Simulation summary

[r2SCAN meta-GGA] hexagonal gallium nitride (GaN) [P6₃mc, #186], (101̄0) cleavage through a layer of interstitial H, wurtzite structure, 6.04 H per nm² or 1 per primitive cell of the plane, neutral cell, cut between atomic planes 1.84 Å apart, with Ga and N outermost on both sides (remark: not checked against measurements; the guests shear the closed cell, which makes the changes in the works too low): change in the rigid work of separation per H atom (from the pure crystal's) = -3.21 eV, peak traction (in rigid separation) = 20.2 GPa, relative change in the peak traction (from the pure crystal's) = -45.9 %